Computed values

Calculations on Ta3N5 in Cmcm with GLLB-SC (remark: doubtful) yield a hole mass (harmonic mean over directions) of 0.621 m_e.

With vdW-DF2, we obtain for TaMoCN in P63mc (P3m1 order with 25% unlike pairs) (remark: doubtful: a label or description may not fit the structure that was computed) a density of states within about 0.4 eV of the Fermi level of 0.502 states/eV per atom.

Calculations on Zn3CdGa2N2O4 in #1 (-1.5% strain applied along the [100] axis) with DFT-PBEsol yield a calculated band gap of 0.80 eV.

Experiment gives unstrained SiC (α, 6H, P63mc) a refractive index of 2.67. Calculations on 6H-silicon carbide in #186 (strained +2.25% in shear between [1-100] and [11-20]) with HSE06+BSE yield a reflectance at 589 nm of 20.97 % and a refractive index at 589 nm of 2.689.

Calculations on bismuth tungstate in #12 (-3% strain applied along the [010] axis) with B1WC yield a calculated smallest direct gap of 3.359 eV.

With WC, we obtain for HfZrMo4O16 in #5 a mean electron mass of 1.61 m_e.

Calculations on Ag8Al3Ga3 in Pm (Pm order with 67% unlike pairs) with DFT-r2SCAN yield a density of states within about 0.4 eV of the Fermi level of 0.268 states/eV per atom.

With optPBE-vdW, we obtain for TiNiPt2AlGa in #25 (Pmm2-ordered, unlike-pair fraction 100%) (remark: doubtful: it includes the strain energy of another functional's geometry) an energy of formation of -0.65 eV/atom.

Calculations on Fe2PdNi9 in P4/mmm with EAM (force field) yield a lowest optical phonon at the zone centre (negative if imaginary) of 100.2 cm⁻¹.

Calculations on Ir2PtAl3 in #123 with DFT-r2SCAN yield an energy of formation of -1.04 eV/atom.

With DFT (LDA), we obtain for Fe7Co3 in #156 a density of states within about 0.2 eV of the Fermi level of 1.856 states/eV per atom, a spin polarisation near the Fermi level of -1.13 % and a largest spin moment on one atom of 2.035 μB.

Calculations on Ag9Cu in #83 (biaxially strained by +3% in the (100) plane, cell otherwise fixed) with DFT-PBEsol yield a calculated band gap of 0.00 eV.